DFT results

At the LDA level, Mn2SnSe4 [I-42m] shows a magnetic moment of 0.0 μB/atom.
According to HSE06, Cs2BaIrO4 [I-4m2] (remark: not the ground state) has a magnetic moment of 0.0 μB/atom.
At the v2-sregTM level, Ni7Cu2 [P-31m] shows a magnetic moment of 0.4 μB/atom.
At the r²SCAN+rVV10 level, Sr2CoZnO2Te2 [P3m1] shows a magnetic moment of 0.4 μB/atom.
At the B3LYP level, RbErS2 [R-3m] (P = 2 GPa) shows a magnetic moment of 0.8 μB/atom.
According to LDA, Co3CuSn4 [P3m1] has a magnetic moment of 0.4 μB/atom.
At the rVV10 level, Hf4VS8Te2 [P3m1] shows a magnetic moment of 0.1 μB/atom.
At the MS-B86bl level, TiV2NbO8 [P2/m] shows a magnetic moment of 0.2 μB/atom.
At the r2SCAN level, Sr2CoPt3Si4 [P-4m2] shows a magnetic moment of 0.1 μB/atom.
According to vdW-DF2, MnFeCo2Ni [Fmm2] (-1.2% biaxial strain in the (001) plane) has a magnetic moment of 1.3 μB/atom.
According to LDA, CeIrSn3 [I4mm] (in the CeIrGe3 lattice) has a magnetic moment of 0.1 μB/atom.
At the PBEsol level, CoNiCu2 [P-6m2] shows a magnetic moment of 0.4 μB/atom.
According to PBEsol, Sr3NiAs2O9 [P-3m1] has a magnetic moment of 0.1 μB/atom.
According to TM, Cr4AgHgSe8 [F-43m] (spins up-up-down-down) has a magnetic moment of 0.0 μB/atom.
At the HISS level, BiCrCl6 [C2] (spins parallel) shows a magnetic moment of 0.4 μB/atom.
According to PBEsol, FePd4Si2 [R-3m] (on the lattice of FeRh4Si2) has a magnetic moment of 0.4 μB/atom.
According to r2SCAN, VCrMnGe [F-43m] (-3.6% uniaxial deformation along [110]) (remark: doubtful) has a magnetic moment of 0.5 μB/atom.
At the TPSSh level, CuMnO2 [P-1] (+2% uniaxial strain along [100]) shows a magnetic moment of 0.0 μB/atom.
At the r2SCAN level, Sc3HfCo4 [Pmmm] (under biaxial strain of -1.5% in the (001) plane) shows a magnetic moment of 0.2 μB/atom.
According to optPBE-vdW, Ni5Ge [Cmmm] has a magnetic moment of 0.1 μB/atom.
At the PBEsol level, MnIr3Al2 [P-3m1] shows a magnetic moment of 0.7 μB/atom.
At the BEEF-vdW level, MnFe9CoPt [P4mm] shows a magnetic moment of 2.4 μB/atom.
At the r²SCAN-L level, CrF3 [Pm-3m] shows a magnetic moment of 0.8 μB/atom.
At the HSE06 level, Sc4RhCo2Cd [R-3m] shows a magnetic moment of 0.3 μB/atom.
At the AM05 level, MnPdO4 [P2_1/c] shows a magnetic moment of 0.0 μB/atom.
According to HSE06, CsUCuSe3 [Cmcm] has a magnetic moment of 0.3 μB/atom.
At the PBEsol+SOC level, CrGaB2O6 [R-3] (+2.25% uniaxial strain along [0001]) shows a magnetic moment of 0.3 μB/atom.
At the r2SCAN level, ScBi3Fe2O9 [C2/m] shows a magnetic moment of 0.5 μB/atom.
At the TM level, Hf2Pt2Co2ZnGa [P-4m2] (+1.5% uniaxial deformation along [110]) shows a magnetic moment of 0.4 μB/atom.
At the SOGGA level, MnPd5 [Amm2] (remark: doubtful: a missing or small moment may come from starting with too little spin, or none) shows a magnetic moment of 0.0 μB/atom.
According to LDA (VWN), GdBi2O4Cl [P4/mmm] (-3% biaxial strain in the (001) plane, other dimensions held) has a magnetic moment of 0.9 μB/atom.
At the r2SCAN level, CrPd8 [I4/mmm] (↑↓↑↓ spin stacking of (001) planes) shows a magnetic moment of 0.0 μB/atom.